NiCu2Al (P4/mmm) by DFT-PBEsol => elastic stiffness c13 139.2 GPa, elastic stiffness c33 225.9 GPa, elastic stiffness c44 100.1 GPa, Drude plasma energy ħω_p averaged over directions 6.476 eV, Drude ħω_p (ab-plane component) 6.929 eV, bare c-axis plasma frequency ωp,c 5.459 eV
TiSi₂C₃ (P3m1, no. 156) by DFT-PBEsol => elastic stiffness c13 91.39 GPa, elastic stiffness c33 422.0 GPa, elastic stiffness c44 32.80 GPa, νH 0.321, vL (polycrystal) 9.406 km/s, speed of sound (shear waves, polycrystal) 4.827 km/s
Lu₂GaAl₂N₅ (I-4m2, no. 119) by DFT-PBEsol => elastic stiffness c13 136.6 GPa, elastic stiffness c33 199.8 GPa, elastic stiffness c44 47.34 GPa, νH 0.355, vL (polycrystal) 5.712 km/s, speed of sound (shear waves, polycrystal) 2.708 km/s
LaCo2Si (R-3m) by DFT-PBEsol => elastic stiffness c13 72.76 GPa, elastic stiffness c33 155.0 GPa, elastic stiffness c44 17.94 GPa, νH 0.341, vL (polycrystal) 4.544 km/s, speed of sound (shear waves, polycrystal) 2.230 km/s